DFT results

Cu6Sr2As5 (I4/mmm, #139), neutral Cu antisite on the As site (Cu_As) (site 2 of 3), 26-atom cell
functional: DFT-r2SCAN
avg. 1NN radial relaxation around the defect (+ outward, − inward): -0.107 Å
largest atomic shift in the host crystal: 0.127 Å

Zn2Ni3Hf (P-3m1, #164), Zn-site In (In_Zn) (next to 3 Hf, 8 Ni and 3 Zn), 1 in 12
functional: HSE12s
D(E) averaged from about 0.4 eV below to about 0.4 eV above EF: 0.432 states/eV per atom

L12 TiIr3 (Pm-3m), (311) surface, 4.6 Å film
functional: vdW-DF-C09
D(E) averaged from about 0.2 eV below to about 0.2 eV above EF: 1.105 states/eV per atom

monoclinic yttria
functional: MVS
calculated max. energy gap near EF: 4.775 eV
calculated energy separation between the highest filled and lowest empty states: 4.775 eV
measured: Y2O3 (cubic, Ia-3): band gap 5.6 eV

SrMg2WN4 (Pmn21), neutral Mg interstitial, 32-atom cell
functional: DFT (LDA)
calculated max. energy gap near EF: 1.566 eV
calculated energy separation between the highest filled and lowest empty states: 0.401 eV

Cd4S3Te (Cm, #8)
functional: DFT-HSE06
threshold energy for strong absorption (10 per micrometer): 3.388 eV
reflectance (589 nm): 18.20 %
refractive index at 589 nm: 2.485
imaginary refractive index (589 nm): 0.084
refractive index at 193 nm: 2.465
imaginary refractive index (193 nm): 1.708

Hg6BeTe7 (R3, #146), neutral Te vacancy (V_Te) (site 1 of 3), 28-atom cell, from the pure elements
functional: DFT-r2SCAN
remark: doubtful: it includes the strain energy of another functional's geometry
defect formation energy: 1.15 eV

AgZn (Fd-3m, #227)
functional: DFT-HSE06
enthalpy of formation: -0.04 eV per atom
measured: AgZn (phase not stated): formation enthalpy -14.2 kJ/mol, or -0.0737 eV/atom (298 K)

triclinic bismuth niobate, Nb-site Au (Au_Nb) (site 1 of 2), 1 in 4
functional: DFT-PBEsol
substitution energy: 10.47 eV

HgTl2CaF6 (P1, #1), neutral Tl vacancy (V_Tl) (6-fold site), 30-atom cell
functional: DFT-HSE06
calculated max. energy gap near EF: 2.196 eV
calculated energy separation between the highest filled and lowest empty states: 1.353 eV
total magnetization of the cell: 1 μB
maximum local spin moment: 0.382 μB

HfPd4Zn5 (P4/mmm), (101) surface, 12.1 Å film
functional: r2SCAN+SOC
D(E) averaged from about 0.2 eV below to about 0.2 eV above EF: 0.403 states/eV per atom

Co3Fe2 (P3m1, #156), Fe-site Al (Al_Fe) (site 1 of 4), 6.25% Al
functional: MS-PBEl
remark: doubtful: differences from other cells or methods may come from unequal k-meshes, smearings or other settings
total magnetization of the cell: 75.65 μB

Si2CN4 (Pc, #7), Si-site Mg (Mg_Si), 1 in 8
functional: DFT (LDA)
total magnetization of the cell: 1.973 μB
maximum local spin moment: 0.120 μB

Ca2SrBa9 (P4/mmm, #123), neutral Ca antisite on the Ba site (Ca_Ba) (site 1 of 4), 24-atom cell
functional: DFT-r2SCAN
avg. 1NN radial relaxation around the defect (+ outward, − inward): -0.075 Å
largest atomic shift in the host crystal: 0.075 Å

AgKCsSb (Ama2, #40)
functional: DFT-PBEsol
remark: without LO-TO splitting
highest Γ-point phonon frequency: 194 1/cm

rock-salt SnTe (Fm-3m), V substituting for Sn, 1 in 16
functional: PBEsol+U
calculated energy separation between the highest filled and lowest empty states: 0.000 eV

ScTi5Zn7 (R3m)
functional: MACE-MPA-0 (machine-learned potential)
K0: 91 GPa

Ba2SrIn2P4 (C2/m)
functional: DFT-HSE06
calculated bandgap: 1.14 eV

VTi3C2 (P6_3/mmc, #194), vanadium-site Mn (Mn_V), 1 in 8
functional: DFT-r2SCAN
remark: doubtful
spin polarization P close to the Fermi level: 1.11 %
total magnetization of the cell: 9.737 μB
maximum local spin moment: 3.911 μB

TiWO4 (P2_12_12, #18), (100) face, 4.6 Å film
functional: HISS
remark: doubtful: this k-mesh is coarse for a metal
VBM depth below vacuum: 6.77 eV

Pd2BiTe3 (P-3m1), Mo substituting for Bi, 1 in 6
functional: DFT (LDA)
D(E) averaged from about 0.4 eV below to about 0.4 eV above EF: 0.561 states/eV per atom

HgCd4SeTe4 (Imm2, #44), (100) face, 4.5 Å film
functional: DFT-PBEsol
electron affinity χ: 3.57 eV

Al2Cs2P2O9 (P-1, #2)
functional: DFT-r2SCAN
unit cell dimension a: 4.928 Å
length of lattice vector b: 7.159 Å
c-axis length: 8.062 Å

TaW5 (C2/m)
functional: DFT (LDA)
D(E) averaged from about 0.2 eV below to about 0.2 eV above EF: 0.388 states/eV per atom